Computed values

Q: What does r2SCAN + defect scattering theory give for a substitutional cobalt impurity at the aluminum site (Co_Al) in Al₃Nb [I4/mmm] (Al on 2b sites, Al3Ti prototype (D0_22)) (remark: not checked against measurements; only the initial slope, as a whole at.% may add far less; the functionals differ widely)?
A: The residual resistivity in the dilute limit (averaged over directions) is 317 μΩ cm per at.%, the residual resistivity in the dilute limit (along a) is 372 μΩ cm per at.% and the residual resistivity in the dilute limit (along c) is 208 μΩ cm per at.%.

Q: What does RPBE + defect scattering theory give for an aluminum substitutional (Al_W) in W [Im3̄m] (remark: spin-orbit coupling would change it)?
A: The residual resistivity in the dilute limit is 7.47 μΩ cm per at.%.